## a free-standing (011) film of 8 cation layers cut from polar orthorhombic (Pca21) ZrO2, polar axis c, with 4 H2O taken up on each face per 38 Å² cell
one-shot HSE06 on r2SCAN+rVV10 orbitals and geometries results
remark: the same calculation in r2SCAN+rVV10 missed its lab check; includes the effect of the field from its faces' net charge; the bare film is only metastable
average adsorption energy E_ads per H2O molecule, referenced to the clean slab (negative if favourable): -1.049 eV

## a free-standing (011) film of 8 cation layers cut from polar orthorhombic (Pca21) Hf0.5Zr0.5O2, polar axis c, Hf and Zr in alternate planes, with 5 H2O taken up on each face per 37 Å² cell
PBEsol on r2SCAN+rVV10 geometries results
remark: the same calculation in r2SCAN+rVV10 missed its lab check; includes the effect of the field from its faces' net charge; the bare film is only metastable
average adsorption energy E_ads per H2O molecule, referenced to the clean slab (negative if favourable): -1.126 eV